Q: What does PBEsol give for NaSrCO3F (P-6m2)?
A: The energy of formation is -2.38 eV per atom.

Q: What does LDA give for Cs2BaCd2O4 (C2/m) (remark: doubtful: it includes the strain energy of another functional's geometry)?
A: The energy of formation is -1.70 eV per atom.

Q: What does PBEsol give for ZrAg2In4 (P4/mmm)?
A: The energy of formation is -0.18 eV per atom.

Task: estimate the PBEsol result for LaPdZn2Al (Imm2).
Answer: energy of formation -0.54 eV per atom

Task: estimate the rVV10 result for Mg2Al2Se3Te2 (P-3m1).
Answer: energy of formation -0.87 eV per atom

Q: What does MACE-MPA-0 (machine-learned potential) give for Pd3InCu2 (P-3m1)?
A: The energy of formation is -0.10 eV per atom.

Task: estimate the PBEsol result for NbTiGe (P-62m).
Answer: energy of formation -0.62 eV per atom

Task: estimate the PET-OMat-S (machine-learned potential) result for TlAlNAs (R3m).
Answer: energy of formation 0.00 eV per atom

Task: estimate the r²SCAN+D3(BJ) result for Al3BP4 (R3m) (remark: doubtful: it includes the strain energy of another functional's geometry).
Answer: energy of formation -0.46 eV per atom

Task: estimate the HSE06 result for Cs4AuBr3 (Cmmm).
Answer: energy of formation -1.54 eV per atom

Q: What does LDA give for InAl2PAs2 (I-4m2)?
A: The energy of formation is -0.40 eV per atom.

Task: estimate the PBEsol result for Ti4CoSi (I422).
Answer: energy of formation -0.47 eV per atom

Task: estimate the WC result for AgCNS (Pnnm) (remark: doubtful: it includes the strain energy of another functional's geometry).
Answer: energy of formation 0.28 eV per atom
In the lab, AgCNS (thiocyanate, C2/c) shows a formation enthalpy of 21 kcal/mol (298 K).

Q: What does LDA give for LuZnNO (P4/mmm) (remark: doubtful: it includes the strain energy of another functional's geometry)?
A: The energy of formation is -1.89 eV per atom.

Task: estimate the PBEsol result for Pr2Sn2O5S2 (I4/mmm).
Answer: energy of formation -2.09 eV per atom

Q: What does vdW-DF3-opt1 give for ordered Ba2.5Ca1.5Cd (P1) (remark: doubtful: it includes the strain energy of another functional's geometry)?
A: The energy of formation is -0.11 eV per atom.

Q: What does SOGGA give for Sc2Cd (Cmcm)?
A: The energy of formation is -0.21 eV per atom.

Q: What does PBEsol+SOC give for MgSiPSb (Cc) (remark: doubtful: it includes the strain energy of another functional's geometry)?
A: The energy of formation is -0.19 eV per atom.

Task: estimate the revTPSS result for Nb3MoRu2 (Cmmm) (remark: doubtful: it includes the strain energy of another functional's geometry).
Answer: energy of formation -0.19 eV per atom

Q: What does SevenNet-0 (machine-learned potential) give for Au3AgBi2 (I4/mmm)?
A: The energy of formation is 0.08 eV per atom.

Task: estimate the TM result for CdIn2SiO6 (R-3).
Answer: energy of formation -1.86 eV per atom

Task: estimate the HSE06 result for LiTi2As3 (P-4m2).
Answer: energy of formation -0.72 eV per atom

Task: estimate the LDA result for ordered Mg0.5Cd0.5CN2 (R-3m) (1 + 1 superlattice).
Answer: energy of formation -0.43 eV per atom

Q: What does PBEsol give for Pd2Si3 (P63/mmc)?
A: The energy of formation is -0.39 eV per atom.